Formula	Symmetry	Theory	Remark	Mean electronic relative permittivity	Long-wavelength refractive index (mean over directions)
BaCaPd2O6	#38	r2SCAN+D3(BJ)	doubtful	9.542	3.089